First-principles data

Formula	Symmetry	System	Functional	Work function [eV]
HfZrC2	P4/mmm	(110) surface, 9.4 Å film	PBEsol	4.02